DFT results

Compound, System, Functional, Remark, (+2/+1) charge transition level above the VBM of 4H-SiC [eV]
B on C's site with added H near the interface of SiO2 on the polar faces of 4H-SiC, "1.3 Å into the 4H-SiC from interface 1, the Si face, (0001), of 4H-SiC against SiO2", r2SCAN meta-GGA, one site in one model; one charge is only metastable; includes a wider rearrangement of the stack; its depth differs with its charge; the same calculation in HSE06 missed its lab check, -1.82